Simulation summary

A-type lanthanum sesquioxide, point defect Ti_{La}, charge 0, spin 1/2, about Cs symmetry, nucleus: La with 7 O at 2.34 to 2.77 Å, 3.44 Å from the atom with the most spin by DD-PBE0 on HSE06 geometries (remark: hardly checked against measurements for such a metal; the isotropic part lacks core polarization) → A_iso(¹³⁹La) 29.1 MHz, axial component T of the ¹³⁹La A-tensor (A∥ = a_iso + 2T) -0.67 MHz
4H-SiC:Pb (P63mc, [Pb] = 1.3×10²¹ cm⁻³, 2.78% of Si sites), periodic array of neutral dopants, site beside 4 C (hexagonal), at the undoped r2SCAN lattice, site symmetry 3m, no spin-orbit coupling by DFT-r2SCAN (remark: not checked against measurements) → computed host bandgap before doping 2.605 eV
gaseous YCl3(thf)⁻, doublet, anion of: trichloro(tetrahydrofuran)yttrium by ωB97X-D3(BJ) → highest Hirshfeld atomic spin density on any Cl atom 0.02, Hirshfeld spin population on the tetrahydrofuran ligand 0.11
gas-phase insertion reaction of SiF2 with W(CH3)6 giving W(SiF2CH3)(CH3)5 by transition-state theory with Eckart tunneling on PBE0-D3(BJ)//ωB97X-D3(BJ) (ωB97X-V for some structures) (remark: the same calculation in ωB97M-V missed its lab check on rates; overstated, as the saddle lies below the reactants; may be far slower at low pressure) → log10 of the bimolecular rate constant in cm³/(molecule·s) at 100 °C (high-pressure limit) -14.6, log10 of the bimolecular rate constant in cm³/(molecule·s) at 200 °C (high-pressure limit) -14.7, log10 of the bimolecular rate constant in cm³/(molecule·s) at 300 °C (high-pressure limit) -14.7, log10 of the bimolecular rate constant in cm³/(molecule·s) at 400 °C (high-pressure limit) -14.7
non-crystalline SiOₓ of composition x = 1.75 (Si40O70 cell), one triplet O2 molecule, at one cell's bottleneck, in a ring of 7 Si and 6 O atoms, centred 2.16 Å from the nearest atom of the undisturbed glass, closest contact O to O 2.48 Å by r²SCAN on r²SCAN+rVV10 geometries (remark: not checked against measurements; the glass is a bond-switching model; the search can miss sites where the gas takes an electron or reacts) → energy barrier for permeation from the gas phase to the highest saddle point on the most favourable path through the glass 1.03 eV, energy barrier for diffusion along the easiest path through the glass (highest point minus lowest-energy site) 1.16 eV
Al (Fm-3m), randomly placed Nb atoms on Al sites, 5.8 per 100 lattice sites by DFT-PBEsol → D_calc 3.16 g cm⁻³, volume dilatation referred to a perfect lattice of as many sites (uncertain by no less than 0.5 percentage points) -0.1 %
α-quartz silicon(IV) oxide (#154), (C_{O} + Cu_{i}) complex, in its lowest form at each charge by DFT-r2SCAN (remark: the spin is unsure; the supercell may bias an open shell's anisotropy; not checked against measurements) → strain derivative of the defect formation energy, dE_f/dε, for biaxial tension in the (001) plane, q = +1, EF at the VBM -80 meV/%, minimum ∂E_form/∂ε over orientations, uniaxial tension along [100] with lateral relaxation, charge state +1, Fermi level at Ev -58 meV/%, formation energy change per unit tensile strain under [100] uniaxial stress, highest value over orientations, q = +1, EF at the valence band maximum -15 meV/%
formation of COOH* and H* from HCOOH* on the Rh(111) slab with Cp preadsorbed at a surface density of 1.9 nm⁻², 1.57 nm² cell by rev-vdW-DF2 (remark: this method missed its lab check on clean surfaces' barriers; an adsorbed state may be short-lived) → forward activation barrier from the adsorbed reactant 0.41 eV
gaseous SiF2(NEt2), name: (diethylamido)difluorosilicon by binary-encounter-Bethe (BEB) theory on G0W0 levels//ωB97X-D3(BJ) (remark: not checked against measurements) → Maxwellian electron-impact ionization rate coefficient at Te = 2 eV 3.7e-16 m³/s, Maxwellian electron-impact ionization rate coefficient at Te = 3 eV 2.9e-15 m³/s, Maxwellian electron-impact ionization rate coefficient at Te = 5 eV 2e-14 m³/s, Maxwellian electron-impact ionization rate coefficient at Te = 10 eV 1.1e-13 m³/s
reaction TiCpCl3(g) + 2 SiCl4(g) + 13 H2(g) → TiSi2(s) + 5 CH4(g) + 11 HCl(g) by ωB97M(2) with measured sublimation enthalpies and rev-vdW-DF2's formation energy of the solid (remark: the same calculation in ωB97M-V missed its lab check) → reaction enthalpy at 298 K 3.18 eV
gas-phase protolytic ligand exchange between RhCl3 and HN(CH3)2 forming Rh(N(CH3)2)Cl2 and HCl by r²SCAN-D4//ωB97X-D3(BJ) (remark: the same calculation in ωB97M-V missed its lab check on activation energies; a ground state's spin is unsure) → TS enthalpy relative to isolated reactants (triplet surface, T = 298 K) -47.0 kJ mol⁻¹
polar orthorhombic (Pca21) ZrO2 with La on 3.12% of the cation sites and V on 3.12% of the cation sites, stress-free, one quasi-random Zr30LaVO64 cell, uniform polarization reversal through the tetragonal structure by r²SCAN+rVV10 → average relative displacement of anions and cations on polarization reversal 0.519 Å, effective charge per anion over the polarization reversal path -1.95 e
Al3Zr (I4/mmm), interstitial O next to a vacancy of Al, vacancy on the 4d Al site, D023 structure by RPBE + defect scattering theory (remark: not checked against measurements) → direction-averaged residual resistivity per atomic percent in the dilute limit 32.0 μΩ cm per at.%
amorphous indium gallium zinc oxide with an atomic ratio of In:Ga:Zn = 1:3:2, Zn atom (neighbours O at 1.97, 2.02 and 2.12 Å; H at 1.61 Å; nearest metal Ga at 2.86 Å; 1.61 Å from the defect) at an O vacancy holding two H (charge 0; as two H on metals; the missing O was bonded to 1 Ga and 3 Zn; nearest metals Zn at 1.7 Å, Zn at 2.0 Å, Ga at 2.3 Å, Zn at 2.9 Å and Ga at 3.2 Å) by HSE06 on r²SCAN geometries (remark: such values missed their lab check; a learned potential made the glass; the sign means little, as η is near 1) → C_Q (e²qQ/h) of ⁶⁷Zn -22.6 MHz, EFG asymmetry parameter η 0.93
wurtzite aluminium nitride, point defect Ru_{Al}, charge -1, spin 1, about C3v symmetry by DFT-HSE06 (remark: the ground state is unsure) → N↑ − N↓ summed over all Al atoms 0.15 electrons, N↑ − N↓ summed over all N atoms 0.38 electrons, N↑ − N↓ summed over all Ru atoms 1.47 electrons
4H-carborundum, (C_{Si} + Cl_{C}) complex, on the hexagonal site of C and the quasi-cubic site of Si, net spin 1 μB at charge 0 and 0 μB at charge -1 by DD-r²SCAN (remark: the same atoms are lower as another defect; depends on the cell's size; such values missed their lab check) → vertical absorption energy for exciting an electron from the defect at charge -1 to the conduction band 1.00 eV, vertical emission energy for recombination of a valence band hole with the defect in charge state -1 2.50 eV
reaction Cu(acac)2(g) + 2/3 CH3CH(CH3)OH(g) → Cu(s) + 2 CH3C(CH3)O(g) + 2 CH2CO(g) + C2H2(g) + 2/3 H2O(g), acac: acetylacetonate by ωB97M-V with measured sublimation enthalpies (remark: this method missed its lab check) → reaction enthalpy at 298 K 4.28 eV
C-substituted InAlP2 (P-4m2, 6.25% of Al atoms replaced, dopant density 6.8×10²⁰ cm⁻³), ordered alloy, periodic array of neutral dopants, at the undoped r2SCAN lattice, site symmetry m, no spin-orbit coupling by DFT-r2SCAN (remark: not checked against measurements; another form is close in energy, and other methods may prefer it) → magnetic moment per impurity atom 1 Bohr magnetons, local magnetization on C 0.35 Bohr magnetons, moment carried by the atoms neighbouring carbon 0.03 Bohr magnetons
clean (0001) surface of β-Si3N4, surface N atom (bonded to 2 Si, and to As of the adsorbate; 0.3 Å below the adsorbate-free surface's top heavy atom) beside reacted AsH3 (split into AsH (on N and Si), H (on Si) and H (on N)), coverage 0.67 per nm² by r²SCAN+rVV10 (remark: the surface is metastable, as it has a lower form; other products may be lower) → shortest N–Si bond 1.70 Å, longest N–Si bond 1.71 Å, surface–adsorbate N–As bond length 2.00 Å
first transition state in the aqueous cleavage of the Si-N bond of Si(NH2)2-NH in the ring Si(NH2)2NH(SiH2NH)3 (a cluster model of silicon nitride) by water (helped by H3PO4), 3 further explicit waters, etchant at 1 mol/L, associative path; at this point: Si-O forms by B3LYP-D4/C-PCM → d(Si–N) for the bond to the leaving group 1.698 Å, magnitude of the imaginary frequency ν‡ 48 cm⁻¹, r(Si–O, forming) 3.027 Å, forming bond–leaving group bond angle 84 deg
amorphous indium zinc oxide with an atomic In:Zn ratio of 1:2, O atom (bonded to 4 Zn; 3.91 Å from the defect) at interstitial H (charge -1; as a hydroxyl; nearest metals Zn at 2.2 Å, Zn at 2.2 Å, Zn at 2.6 Å, In at 2.7 Å and In at 2.9 Å) by LAK on r²SCAN geometries (remark: such values missed their lab check; a learned potential made the glass; it may ionize in a larger cell; metals trap two of the electrons, and in HSE06 such forms are almost never as stable as charge +1) → electric quadrupole coupling constant C_Q of the O-17 nucleus -1.84 MHz
interstitially incorporated Y in amorphous Ti38B25N37, relaxed from the largest voids, mean over sites by PBEsol on r²SCAN geometries (remark: not checked against measurements; a learned potential made the glass) → solution energy referenced to bulk Y -1.48 eV
gallium(III) antimonide (GaSb) (#216), Zn interstitial at the Sb-core 90° Shockley partial dislocation, Burgers vector 1/6⟨112⟩, line along ⟨110⟩, glide plane (111), core structure: glide set, with the double-period reconstruction, one defect per 17.3 Å of line by DFT-r2SCAN (remark: this method missed its lab check in Si; the core shifts or is rebuilt, so it depends on the defects' spacing; includes the potential of a charged line, which depends on the cell) → binding energy to the dislocation (positive = attractive) for a mid-gap Fermi level, charge state -2 at the core and 0 in the bulk 1.20 eV
amorphous Ga-Zn oxide (Ga:Zn = 1:1), Zn atom (bonded to 4 O; 3.24 Å from the defect) at an O vacancy with one H 2.2 Å away (charge -1; as H on metal; the missing O was bonded to 1 Ga and 3 Zn; the metals nearest to the vacant site are Ga at 1.5 Å, Zn at 1.7 Å, Zn at 1.8 Å, Zn at 2.0 Å and Ga at 3.3 Å) by DFT-r2SCAN (remark: such values missed their lab check; a learned potential made the glass; metals trap two of the electrons) → C_Q (e²qQ/h) of ⁶⁷Zn -31.3 MHz, EFG asymmetry parameter η 0.79
aqueous conversion of [Bi(C5H7O2)(OH)(H2O)2]⁺ (roughly square pyramidal, singlet, ligand bound by 2 carbonyl O) to [Bi(C5H7O2)(OH)(H2O)]⁺ (seesaw, singlet, ligand bound by 2 carbonyl O), balanced by liquid water; ligand, in any protonation state: acetylacetonate by LC-ωPBE-D3(BJ)/SMD//B3LYP-D4 with no outer waters (remark: not checked against measurements) → ΔG°(25 °C) -3.8 kJ mol⁻¹
the gas-phase oxidative addition CoCl2 + SiH2Cl2 → CoH(SiHCl2)Cl2 by r²SCAN-D4//ωB97X-D3(BJ) (remark: the same calculation in ωB97M-V missed its lab check on transition metals' reaction enthalpies; a species has a lower, rearranged form) → enthalpy change from reactants to products at 298 K 164.6 kJ mol⁻¹
lead(II) zirconate (PbZrO3) (#55), point defect Ge_{Pb}, on the 4g site with 4 O neighbours at a mean 2.50 Å by DFT-HSE06 → nearest-neighbour Ge–O distance, charge state +2 1.78 Å, Δr(Ge) from the lattice site, q = +2 0.66 Å, nearest-neighbour Ge–O distance, charge state 0 1.96 Å, Δr(Ge) from the lattice site, q = 0 0.45 Å, nearest-neighbour Ge–O distance, charge state -2 2.03 Å, Δr(Ge) from the lattice site, q = -2 0.35 Å
indium gallium zinc oxide (InGaZnO4) (#10), (W_{In} + V_{Ga}) complex, Ga and Zn ordered in rows, charge -1, spin 1/2, on the In site with 6 O at a mean 2.19 Å, about C1 symmetry, nucleus: Ga with 5 O at 1.79 to 2.14 Å, 3.62 Å from the atom with the most spin by PBEsol on HSE06 geometries (remark: sensitive to the k-mesh; the isotropic part lacks core polarization) → Fermi contact term for ⁶⁹Ga 25.3 MHz, anisotropic part (A∥ − a_iso)/2 of the ⁶⁹Ga hyperfine interaction 1.63 MHz
AlCl2(H2O)-SbH2 (AlSb cluster model) + H2O at TS1 of aqueous Al-Sb bond cleavage, 3 further explicit waters, in pure water, hydrolysis; at this point: Al-Sb breaks by B3LYP-D4/C-PCM → d(Al–Sb) for the bond to the leaving group 3.536 Å, magnitude of the imaginary frequency ν‡ 97 cm⁻¹
cubic yttrium sesquioxide, (Ge_{Y} + Ge_{Y}) complex, charge -2, on the Y site with 6 O at 2.25 to 2.33 Å and the Y site with 6 O at 2.28 Å by DFT-r2SCAN (remark: such values missed their lab check) → O 1s initial-state CLS (binding-energy scale, perfect-crystal reference) of one atom at a distance of 1.7 Å from the defect centre -0.39 eV, O 1s initial-state CLS (binding-energy scale, perfect-crystal reference) of one atom at a distance of 1.9 Å from the defect centre -0.66 eV, O 1s initial-state CLS (binding-energy scale, perfect-crystal reference) of one atom at a distance of 2.7 Å from the defect centre -0.29 eV, O 1s initial-state CLS (binding-energy scale, perfect-crystal reference) of one atom at a distance of 3.0 Å from the defect centre -0.08 eV, O 1s initial-state CLS (binding-energy scale, perfect-crystal reference) of one atom at a distance of 3.2 Å from the defect centre -1.10 eV, O 1s initial-state CLS (binding-energy scale, perfect-crystal reference) of one atom at a distance of 3.4 Å from the defect centre -0.98 eV
alpha-aluminum(III) oxide, point defect C_{i}, in its lowest form at each charge by DD-r²SCAN (remark: a doubtful state; not checked against measurements) → relaxation volume at charge -2, Fermi level at the top of the valence band 14.8 Å^3, relaxation volume of the defect with charge -2, electron chemical potential at the CBM -1.3 Å^3, strain derivative of the defect formation energy, dE_f/dε, for biaxial tension in the (001) plane, q = -2, EF at the VBM -681 meV/%, minimum ∂E_form/∂ε over orientations, uniaxial tension along [100] with lateral relaxation, charge state -2, Fermi level at Ev -268 meV/%, formation energy change per unit tensile strain under [100] uniaxial stress, highest value over orientations, q = -2, EF at the valence band maximum -218 meV/%
amorphous indium zinc oxide with an atomic In:Zn ratio of 2:1, O atom (bonded to 4 In at 2.20 to 2.33 Å), defect-free, quenched sample 4 by r²SCAN with semicore states (remark: such values missed their lab check; a learned potential made the glass) → electric quadrupole coupling constant C_Q of the O-17 nucleus -1.93 MHz